DFT results

[r2SCAN] AlRuO3 [P21/c]: total magnetic moment per atom = 0.00 μB per atom
[r2SCAN+U] CaCu3O4 [P4/mmm]: calculated energy band gap = 0.65 eV
[r2SCAN] Au5BO4 [P1]: cell volume per atom = 15.2 Å³/atom
[r2SCAN] CoRh [P63/mmc]: cell volume per atom = 12.6 Å³/atom
[r2SCAN] Sc2B3N5 [C2]: calculated density = 3.32 g/cc, E_hull (compound itself excluded from the hull) = 236 meV/atom, cohesive energy = 6.52 eV atom⁻¹
[r2SCAN] Nb5O7 [P4/mmm]: calculated density = 6.54 g/cc, E_hull (compound itself excluded from the hull) = 50 meV/atom, cohesive energy = 6.81 eV atom⁻¹, density of states at the Fermi level = 0.19 per eV per atom
[r2SCAN] NbWB2 [I41md]: calculated density = 11.45 g/cc, E_hull (compound itself excluded from the hull) = -12 meV/atom, cohesive energy = 7.33 eV atom⁻¹, density of states at the Fermi level = 0.32 per eV per atom
[r2SCAN] Al7C [P3]: cell volume per atom = 14.9 Å³/atom
[r2SCAN] Zr2FePt [Pmma]: formation energy from the elements = -0.56 eV atom⁻¹
[r2SCAN+rVV10] BiAuSc2O6 [Ibca]: formation energy from the elements = -2.28 eV atom⁻¹
[r2SCAN] Ni4Al6O15(BO3) [Pm]: largest local moment = 1.94 μ_B, magnetization = 0.00 T, FM stabilisation energy against the most favourable competing order = -44 meV per magnetic atom
[r2SCAN+U] ZnNiRuO4 [Imm2]: calculated energy band gap = 0.00 eV
[G0W0 with the Bethe-Salpeter equation (from r2SCAN)] Cs3Sb2Br6Cl3 [P-3m1]: calculated Eg^opt (G0W0+BSE) = 3.14 eV, lowest direct exciton energy (G0W0+BSE) = 3.14 eV, calculated electron–hole binding energy counted in the optical gap E_opt = 0.26 eV
[r2SCAN+U] Lu2NiO5 [C2/m]: calculated density = 8.62 g/cc, E_hull (compound itself excluded from the hull) = 23 meV/atom
[r2SCAN] Gd2TaO5 [P21/c]: formation energy from the elements = -3.38 eV atom⁻¹
[r2SCAN] Y2Co3Ru [R-3m], without spin polarization: cell volume per atom = 15.4 Å³/atom
[PBEsol] CaMn4C3 [P4/mmm]: calculated energy band gap = 0.00 eV
[r2SCAN+rVV10] PdIn2Se4 [P21/c]: total magnetic moment per atom = 0.00 μB per atom
[r2SCAN+U+V] Cu9Ta10F60 [I4/m], element: Cu: average Hubbard interaction ⟨U⟩ by the linear-response (LR) method at the r2SCAN level = 7.09 eV, metal–ligand ⟨V⟩ (LR, r2SCAN) = 0.90 eV
[r2SCAN+rVV10] BiMoSbSe5 [P1]: formation energy from the elements = -0.46 eV atom⁻¹
[r2SCAN] Y2O3 [R-3c]: B0 = 148 GPa; vs lab value: Y2O3 (Ia-3): bulk modulus 145 GPa
[r2SCAN] La2Be2ZrO7 [P-421m]: formation energy from the elements = -3.42 eV atom⁻¹
[r2SCAN] InNb3O6 [P21/c]: total magnetic moment per atom = 0.00 μB per atom
[r2SCAN] Hf11N12 [R-3m], (10-11) surface: surface formation energy = 1.97 J m⁻²
[r2SCAN] Mn4Co8Si3B [Pm-3m]: G = 121 GPa, Young's modulus E = 312 GPa
[r2SCAN] InRuO4 [I41md]: G = 58 GPa, Young's modulus E = 159 GPa
[r2SCAN] ScGaAl2O6 [Pna21]: cell volume per atom = 10.2 Å³/atom
[r2SCAN] β-B2O3 [Cmc21]: calculated density = 3.10 g/cc, E_hull (compound itself excluded from the hull) = 11 meV/atom, cohesive energy = 6.71 eV atom⁻¹; vs lab value: density 3.11 g/cm³ (B2O3-II); B2O3 (phase not stated): cohesive energy 754.43 kcal/mol, or 6.5431 eV per atom (single crystal, atomization enthalpy at 298.15 K)
[r2SCAN+rVV10] HgGeSb2 [I-42d]: G = 24 GPa, Young's modulus E = 61 GPa
[HSE06] MgCdSi2As4 [I-4]: total magnetic moment per atom = 0.00 μB per atom
[r2SCAN] MgAl2SnO6 [P1]: formation energy from the elements = -2.78 eV atom⁻¹
[r2SCAN] ZnPtS2 [P42/mmc]: cell volume per atom = 19.2 Å³/atom